When the reaction O-H* + WCl5 → O-WCl4* + HCl on a-SiO2 with a surface OH coverage of 4.1 per nm² (1.45 nm² slab cell, gas phase at 10 Pa) is calculated with transition-state theory on optB88-vdW//r2SCAN+rVV10 (remark: r2SCAN+rVV10 missed its lab check on sticking probabilities; a lower path may exist; one patch of a glass that a learned potential made; the saddle may be that of another motion; the slab has a lower form), the lg(r_net / s⁻¹) per site, competing pathways excluded, T = 150 °C is 4.1, the lg(r_net / s⁻¹) per site, competing pathways excluded, T = 250 °C is 4.0, the lg(r_net / s⁻¹) per site, competing pathways excluded, T = 350 °C is 3.6 and the lg(r_net / s⁻¹) per site, competing pathways excluded, T = 450 °C is 3.1.
When an In atom (bonded to 4 O; to 5 O without the defect; 1.78 Å from the defect) at an O vacancy (charge +2; the missing O was bonded to 1 In and 2 Ga; nearest metals In at 1.8 Å, Ga at 2.1 Å, Ga at 2.9 Å, Zn at 3.2 Å and Ga at 3.3 Å) in amorphous oxide with a metal composition of In:Ga:Zn = 1:2:1 is calculated with r2SCAN meta-GGA (remark: not checked against measurements; a learned potential made the glass; without the cell's charged background, about 0.2 eV higher per unit of positive charge; with the core hole its sign may differ), the initial-state In 1s core-level binding energy shift relative to the In average in the defect-free film is 0.54 eV and the initial-state In 1s core-level shift (CLS) from the same atom's binding energy in the pristine structure is 0.61 eV.
When H atom transfer from adsorbed CH3NCH2 to the Si-terminated (112) surface of tetragonal WSi2, leaving CH2NCH2* is calculated with rev-vdW-DF2 (remark: this method missed its lab check), the energy of the activated complex relative to the reactant in the gas phase is -1.04 eV.
When the 180° domain wall on (010) in polar orthorhombic (Pca21) Hf0.917La0.042Ta0.042O2 (with the tetragonal pattern kept and the polar layers in register, one random arrangement of 216 sites) is calculated with r2SCAN+rVV10, the Hf mean bond length (domain interior) is 2.148 angstrom, the La mean bond length (domain interior) is 2.382 angstrom, the Ta mean bond length (domain interior) is 2.067 angstrom, the ⟨d(Hf)⟩ at the DW is 2.138 angstrom and the ⟨d(Ta)⟩ at the DW is 2.002 angstrom.
When aqueous Si(OCH3)2(CH2OC(O)(CH2CH2CH3))-OCH3 (before any attack on the bond shown by the dash) is calculated with ωB97M-V/SMD//B3LYP-D4, the Wiberg bond order (WBO) of the silicon–oxygen bond to the leaving group is 0.76, the net atomic charge of the silicon centre from intrinsic atomic orbitals is 1.82 e, the leaving-oxygen IAO charge is -0.76 e, the HOMO eigenvalue is -10.258 eV and the LUMO energy level (E_LUMO, potentially a diffuse state) is 0.985 eV.
We ran r2SCAN ΔSCF on r2SCAN+rVV10 geometries on an O atom (in ClOS; bonded to S, and to Hf of the surface) of reacted SOCl2 (split into ClOS (on Hf and O) and Cl (on Hf)) on monoclinic HfO2(-111) hydroxylated to 2.3 bridged and 2.3 terminal OH groups/nm² (adsorption density 0.76 nm⁻²) (remark: not checked against measurements; other products may be lower) and found that its chemical shift ΔEb of the oxygen 1s binding energy relative to oxygen bonded to sulfur in SOCl2 vapour is -1.27 eV, its O 1s XPS shift due to initial-state effects, relative to S-bound O in SOCl2 vapor is 0.12 eV and its final-state contribution to the O 1s core-level shift relative to O bonded to S in gas-phase SOCl2 is -1.39 eV.
We ran transition-state theory on optB88-vdW//r2SCAN+rVV10 on the reaction Hf(NO3)4 → Hf(NO3)3* + NO3* on Cu2O(100) with 5.6 bridging OH per 100 Å² (model for the native oxide on copper) (1.43 nm² slab cell, gas phase at 10 Pa) (remark: r2SCAN+rVV10 missed its lab check on sticking probabilities; with estimated vibrations) and found that its log10 of the rate constant from the adsorbed state in s⁻¹ at 250 °C is 0.5.
We ran binary-encounter-Bethe (BEB) theory on Hartree-Fock orbitals with an ωB97M-V threshold on gaseous ZnMe2(NCMe) (name: (acetonitrile)dimethylzinc) (remark: not checked against measurements) and found that its maximum total electron-impact ionization cross section is 15.2 Å² and its energy of the electron-impact ionisation cross-section maximum is 78 eV.
We ran r2SCAN+rVV10 on monoclinic (P21/c) ZrO2 with Ca on 3.12% of the cation sites and compensating vacancies on 1.56% of the O sites (clamped to the polar phase's (001) plane at +3% biaxial strain, in its own lowest orientation, one quasi-random Zr31CaO63 cell) and found that its mean BEC of Ca is 2.54 e, its mean BEC of Zr is 5.26 e and its mean BEC of O is -2.63 e.
When wurtzite GaN co-doped with Mg (25% of cation sites) and Ta (12.5% of cation sites) (fully relaxed, single Ga30Mg12Ta6N48 SQS) is calculated with r2SCAN+rVV10, the mean basal-plane Born effective charge of N (⊥ c) is -2.64 e and the average Born effective charge of N along the c axis is -2.79 e.
We ran HSE06 on r2SCAN geometries on interstitial H (charge 0; with a neutral H atom or a hole on O) in In-Zn-O in the amorphous phase (In:Zn at. ratio 1:1) (remark: not checked against measurements; a learned potential made the glass; such forms are almost never the stable ones; most sites ionize in HSE06) and found that its SD of the complete ESR hyperfine pattern from In, Ga and H (10-site average) is 20.1 mT, its rms width of the whole ESR spectrum from In, Ga and H hyperfine splittings (smallest of 10 sites) is 15.2 mT, its largest overall EPR linewidth (standard deviation) from In, Ga and H hyperfine interactions across 10 sites is 29.7 mT and its 1σ spread among 10 sites in the standard deviation of the whole electron spin resonance pattern due to indium, gallium and hydrogen hyperfine splittings is 5.2 mT.
We ran PBEsol + Boltzmann transport with electron-phonon scattering on CaSn in Cmcm (axes c < a < b) (remark: the same calculation in r2SCAN missed its lab check) and found that its ρa(295 K), phonon-limited is 36.5 μΩ-cm, its ρb(295 K), phonon-limited is 60.3 μΩ-cm, its phonon-limited electrical resistivity along c at 295 K is 29.7 μΩ-cm, its phonon-limited ρ (295 K, from direction-averaged σ) is 38.6 μΩ-cm and its electron mean free path λ at 295 K, from the ρλ product and the phonon-limited resistivity is 6.60 nm.